| Crystal | Space group | Functional | ε$_2$^inter(3 eV) | ε$_2$^inter(5 eV) |
|---|---|---|---|---|
| Sc$_4$Rh$_3$Pd | P4/mmm | r²SCAN | 6.1 | 13 |